Calculated properties

formula	symmetry	case	functional	remark	result
Ag2Au3Sn	C2, monoclinic	-	PBEsol	doubtful: two programs disagree under PBEsol	k at 589 nm 4.141; RI at 193 nm 1.384
Al2AuZr	-	(001)-cut slab, around 13 Å in thickness, indices relative to the ordered structure's axes, outermost Al exchanged for Ga	HSE06	-	D(E) averaged from about 0.2 eV below to about 0.2 eV above EF 0.515 states/eV per atom
Ba2InGa7	P-4m2	neutral Ba vacancy, 30-atom cell, from the pure elements	BLYP	doubtful: it includes the strain energy of another functional's geometry	formation enthalpy 2.04 eV
Ni2PtRh	P4mm, tetragonal	(110)-oriented surface, t_film = 7.5 Å	vdW-DF2	doubtful: it includes the strain energy of another functional's geometry	E_surf 1.61 J/m^2
CdSeTe2Zn2	I-4m2, tetragonal	-	PBEsol	without LO-TO splitting	highest phonon wavenumber at q = 0 (without LO–TO splitting) 193 cm-1
CuNbPt	P-6m2, hexagonal	Vac_Pt (q = 0), 36-atom host supercell	HSE12s	-	D(E) averaged from about 0.4 eV below to about 0.4 eV above EF 0.442 states/eV per atom
AgGaMg2Te4	I-42m, tetragonal	Sn_Ga, 1 out of 4	r²SCAN	-	lattice parameter a 6.460 Å; lattice parameter c 12.60 Å; average distance from the dopant site to its 4 nearest neighbors 2.911 Å; lattice volume change on a per-atom basis 2.016 %
Y2AgGa9	P4/mmm	neutral Y vacancy, 24-atom cell	r2SCAN+rVV10+SOC	-	D(E) averaged from about 0.4 eV below to about 0.4 eV above EF 0.345 states/eV per atom
CuZn2AlTe4	I-42m	Pb substituting for Al, 1 in 5	HSE06	-	lattice parameter a 6.141 Å; lattice parameter c 12.27 Å; average distance from the dopant site to its 4 nearest neighbors 2.966 Å; lattice volume change on a per-atom basis 2.079 %
Rb2TiF5	Immm	(100) surface, 10.0 Å film	HSE06	-	valence band maximum below the vacuum level 3.31 eV
KCaClBr2	Cmcm	(100) surface, 8.4 Å film	HSE06	-	calculated direct gap Eg,dir 4.715 eV
SrAgVTe3	P21/m	-	PET-OMat-S (machine-learned potential)	-	V/N 27.8 Å³ per atom
Ti2TaRu3	Cmmm	(100) surface, 8.7 Å film	vdW-DF3-opt1	doubtful: it includes the strain energy of another functional's geometry	E_surf 2.67 J/m^2
Mo3Ta	P4/nmm, tetragonal	W_Ta, 1 out of 8	HSE06	-	D(E) averaged from about 0.4 eV below to about 0.4 eV above EF 0.358 states/eV per atom
Al4PSb3	P-43m, cubic	Vac_Al (q = 0), 32-atom host supercell	PBEsol	doubtful: the moment doesn't fit the electron count, so bands are partly filled on this k-mesh	total magnetic moment per cell 0.610 Bohr magnetons; maximum local spin moment 0.051 Bohr magnetons
NiSiP2	P3m1	(11-20) surface, 5.2 Å film	r²SCAN	-	E_surf 1.03 J/m^2
BiGaO3	Pnma, orthorhombic	(100)-oriented surface, t_film = 8.4 Å	LDA	doubtful: it includes the strain energy of another functional's geometry	E_surf 1.21 J/m^2
Ni2Si2Zr	I4/mmm, tetragonal	-	r²SCAN	-	E_f -0.85 eV per atom
CoCrCu2O4	C2/m, monoclinic	-	r2SCAN+rVV10	-	maximum local spin moment 2.498 Bohr magnetons
AuBa2Ga4Pt3	P-4m2, tetragonal	Ir_Pt (4-fold site), 1 out of 12	r²SCAN	-	lattice parameter a 4.544 Å; lattice parameter c 10.36 Å; average distance from the dopant site to its 4 nearest neighbors 2.570 Å; lattice volume change on a per-atom basis -0.340 %
demicheleite-(Cl) (bismuth thiochloride)	Pnma, orthorhombic	Sb_S, with 25% antimony	r2SCAN+D3(BJ)	-	lattice parameter a 8.069 Å; b-axis length 3.971 Å; lattice parameter c 10.30 Å; average distance from the dopant site to its 3 nearest neighbors 3.012 Å; lattice volume change on a per-atom basis 6.043 %
CHfN3Zr3	Pm-3m, cubic	Vac_N (q = 0), relative to the pure elements, supercell of 32 atoms	optPBE-vdW	-	formation enthalpy 3.70 eV
Al4CrRu5	P4/mmm, tetragonal	-	GAM	-	D(E) averaged from about 0.2 eV below to about 0.2 eV above EF 0.775 states/eV per atom; spin polarization ratio near the Fermi energy 20.40 %; maximum local spin moment 1.881 Bohr magnetons
Cu3SbS4	Pmn21	Cr substituting for Sb, 1 in 4	SevenNet-0 (machine-learned potential)	-	substitution energy -0.99 eV
MgCd5Te6	P-4m2	As substituting for Te (site 1 of 3), 1 in 12	r2SCAN+D4	-	calculated largest energy gap near the Fermi level 1.279 eV; calculated energy separation between the highest filled and lowest empty states 0.000 eV
CdPbSe4Zn2	I-4, tetragonal	In_Pb, 1 out of 4	HSE06	-	calculated largest energy gap near the Fermi level 0.573 eV; calculated energy separation between the highest filled and lowest empty states 0.000 eV
Al5Cu	P4/mmm, tetragonal	Ga_Al (site 1 of 3), 1 out of 20	SCAN+rVV10	-	D(E) averaged from about 0.4 eV below to about 0.4 eV above EF 0.336 states/eV per atom
HgSeTe4Zn4	R3m, rhombohedral	-	PET-OMat-S+D3(BJ) (machine-learned potential)	-	E_f -0.35 eV per atom
AlPd5Sc2	Pbam, orthorhombic	-	r2SCAN+SOC	-	D(E) averaged from about 0.4 eV below to about 0.4 eV above EF 0.507 states/eV per atom
MoNb3Ru2	P4/mmm, tetragonal	Nb_Ru (q = 0), relative to the pure elements, supercell of 24 atoms	SCAN	doubtful: it includes the strain energy of another functional's geometry	formation enthalpy -0.25 eV
Cd12GdLa3	P-6m2, hexagonal	-	r²SCAN	-	magnetic moment 0.47 μ_B/atom
MnMoV2	Fm-3m, cubic	(110)-oriented surface, t_film = 6.2 Å	r²SCAN	doubtful	E_vac − EF 4.67 eV